Calculated properties

We ran r2SCAN on an additional He atom in a-Ti37Al27C36 (averaged over structural models) (remark: not checked against measurements; a site's energy may be too low, if the glass itself settled; a cell of the glass isn't fully settled; the settled glass's own saddles weren't calculated, which makes the barrier unsure; a most stable site has a host atom moved to another place, and a lower one may have been missed; a learned potential made the glass) and found that its zero-point correction to the activation energy of diffusion is -0.01 eV.